Task: estimate the HSE06 on r2SCAN+rVV10 geometries result for polar Pca2₁ orthorhombic ZrO₂ (stress-free, uniform polarization reversal through the tetragonal structure) (remark: not checked against measurements).
Answer: transition-state energy for polarization switching, relative to the initial polar state 41.1 meV per formula unit

Task: estimate the scalar-relativistic MP2 result for an isolated neutral Pd–W atom pair (lowest-energy spin-unrestricted solution found) (remark: unlike r2SCAN's).
Answer: twice the total spin projection (2S_z) at 1.6 Å 2

Task: estimate the HSE06 on r2SCAN geometries result for 1.56 at.% Sn-substituted Ge (Fd-3m, impurity density 6.8×10²⁰ cm⁻³) (periodic charge-neutral doping, pristine r2SCAN lattice constants, SOC not included, using the L-valley conduction band edge) (remark: not checked against measurements).
Answer: undoped-host Γ-valley offset EΓ − Ec -0.042 eV, doping-induced shift of the Γ valley relative to the conduction band edge 0.015 eV, EΔ − E_CBM (undoped, valley at k = 0.81 kX) 0.322 eV and change in E_valley − Ec on doping for the conduction valley at k = 0.81 ΓX -0.019 eV

Task: estimate the ωB97M-V/SMD//B3LYP-D4 with no outer waters result for [SbF₃(OH)]- (solvent: water) (seesaw, S = 0).
Answer: Sb partial atomic charge (IAO) 1.71 e, average IAO charge per F ligand -0.72 e, sum of IAO atomic charges over the OH ligand -0.55 e and highest IAO charge on any H atom 0.389 e

Task: estimate the r2SCAN+rVV10 result for the etch step F2(g) → F (on a further Si and a further Si) + F (on its neighbour Si), with the surface's Si-Si parted (the first reaction of F2 near the Si-Si back bond of (*Si)2(*SiH)SiF) on H-terminated Si(100)-(2×1), one H per dimer atom (1.18 nm^2 surface supercell) (remark: this method missed its lab check on barriers; another bond may react more easily; no saddle was found).
Answer: energy barrier from the start of the reaction path 0.00 eV

Q: What does HSE06 on r2SCAN geometries give for an O vacancy holding one H (charge 0; as H on metal; the missing O was bonded to 1 In and 3 Ga; nearest metals Ga at 1.7 Å, In at 2.2 Å, Ga at 2.3 Å, Ga at 2.4 Å and Ga at 3.0 Å) in amorphous In-Ga-Zn-O (In:Ga:Zn = 1:3:2) (remark: not checked against measurements; a learned potential made the glass; this form is never the stable one in HSE06)?
A: The In, Ga and H hyperfine-induced ESR width (SD of the full spectrum about its centre) is 184.6 mT, the residual In, Ga and H hyperfine-induced ESR width without the dominant nucleus (SD of the full spectrum about its centre) is 62.7 mT and the spin PR (fraction of the ~170-atom supercell) is 0.043.

Q: What does harmonic transition-state theory on rev-vdW-DF2 give for the splitting of surface-bound cyclo[C(CC)CCH(O)CCHCH] into the adsorbed fragments cyclo[CCCH(O)CCHCH] and C2 on molybdenum (111) (remark: this method missed its lab check on barriers; the saddle has no imaginary mode on a rigid slab; the barrier may be too low, as DFT didn't follow the whole path)?
A: The log10 of the forward rate coefficient in s⁻¹ at 200 °C is 3.3, the log10 of the forward rate coefficient in s⁻¹ at 300 °C is 5.0, the log10 of the forward rate coefficient in s⁻¹ at 400 °C is 6.2 and the log10(k_rev/s⁻¹) at 300 °C, per site at unit coverages is 4.9.

Task: estimate the HSE06 ΔSCF result for a Ge atom (bonded to 4 Si at 2.37 to 2.40 Å; 2.2 Å into the Si0.75Ge0.25 from the interface) in a stack of SiO₂/Si₀.₇₅Ge₀.₂₅(001) strained to Si (remark: atoms' shifts narrowly missed their lab check; one small model of the interface; the alloy is an ordered stand-in).
Answer: Ge 2p CLS vs. mean BE inside Si₀.₇₅Ge₀.₂₅ -0.07 eV

Task: estimate the rev-vdW-DF2 on r2SCAN+rVV10 geometries result for the reaction Si-CH3 + HF → Si-F + CH4 of one molecule with one Si-CH3 bond in a-SiC:H (42 at.% H, Si₄₀C₄₄H₆₀) (at one 1.89 Å bond picked for a low product, with the attacked Si bonded to 4 C, and the leaving C to 3 H and 1 Si at angles of 104°, 109° and 122° to the bond) (remark: not checked against measurements; the glass is a bond-switching model).
Answer: pre-reactive complex energy relative to the separated reactants (free molecule and empty glass) -0.38 eV

Q: What does ωB97M-V//PBE0-D3(BJ) give for the gas-phase reaction AlH2Cp → AlH + CpH (remark: this method missed its lab check)?
A: The ΔrH(298 K) is 198.8 kJ mol⁻¹.

Q: What does DD-PBE0 on HSE06 geometries give for P_N-Hᵢ in hexagonal GaN (charge 0, spin 1/2, about Cs symmetry, nucleus: Ga with 3 N at 1.93 to 1.94 Å and 1 P at 2.27 Å, 3.95 Å from the atom with the most spin) (remark: this charge is never the stable one; the isotropic part lacks core polarization)?
A: The isotropic hf interaction constant a of ⁶⁹Ga is 668 MHz and the axial hyperfine coupling constant b of ⁶⁹Ga (with A∥ = a + 2b) is 47.3 MHz.

Q: What does DD-PBE0 on HSE06 geometries give for O_C-V_C in 3C-SiC (space group F4̄3m) (3C polytype, charge +1, spin 1/2, about Cs symmetry, nucleus: C with 4 Si at 1.86 to 1.91 Å, 1.88 Å from the atom with the most spin, mean of 2 alike)?
A: The A_iso(¹³C) is 11.7 MHz, the dipolar part of the ¹³C hyperfine interaction, (A∥ − A_iso)/2 is 2.16 MHz and the Voronoi atomic spin population ρ is 0.021 electrons.

Task: estimate the ωB97M-V//ωB97X-D3(BJ) result for the gas-phase protolysis SiH3N(CH3)2 + CH3OH → SiH2(N(CH3)2)(OCH3) + H2.
Answer: ΔrH(298 K) -104.9 kJ mol⁻¹, ΔrG(100 °C, 1 bar) -88.2 kJ mol⁻¹, ΔrG(200 °C, 1 bar) -83.4 kJ mol⁻¹, ΔrG(300 °C, 1 bar) -78.8 kJ mol⁻¹ and ΔrG(400 °C, 1 bar) -74.4 kJ mol⁻¹

Q: What does r2SCAN meta-GGA give for beta-Ga₂O₃ (C2/m) containing 1.6×10²¹ yttrium atoms per cubic centimeter in place of 4.17% of its gallium atoms (periodic array of neutral dopants, site beside 6 O, at the undoped r2SCAN lattice, a competing form, moved to the site beside 4 O, site symmetry m) (remark: not checked against measurements)?
A: The energy relative to the preferred form with site symmetry m is 0.92 eV, the average first-shell distance around yttrium is 2.069 Å, the distance from Y to its closest neighboring atom is 2.044 Å, the longest bond length around Y is 2.087 Å and the Y offset from the regular lattice position is 0.15 Å.

Q: What does PBE0-D3(BJ)//ωB97X-D3(BJ) give for the gas-phase dissociative electron attachment e⁻ + Rh(EtCp)(CO)2 → Rh(CO)2⁻ + EtCp (remark: not checked against measurements)?
A: The 0 K thermochemical limit for the reaction is 1.66 eV.

Q: What does r2SCAN+rVV10 give for the reaction O-H* + Ru(tmm)(CO)3 → O-Ru(CO)3(tmm·H)* (Ru(tmm)(CO)3 = tricarbonyl(trimethylenemethane)ruthenium) at a full inhibitor layer of (dimethylamino)trimethylsilane (bound by SiMe3(NMe2) + H* → SiC3H9* + C2H7N; 2.7 per nm²), less one molecule per cell, on amorphous Al₂O₃ with 7.2×10¹⁴ OH/cm² (simulation cell cross-section 1.11 nm²) (remark: one patch of a glass that a learned potential made; the slab has a lower form)?
A: The d(H–C) of the reacting pair at the TS is 2.24 Å, the d(Ru–O) of the reacting pair at the TS is 2.82 Å, the rTS(O–H), shortest of 3 reacting contacts is 0.96 Å, the longest reacting O–H bond distance in the transition-state structure, of 3 is 2.71 Å and the d(Ru–C) of the reacting pair at the TS is 3.21 Å.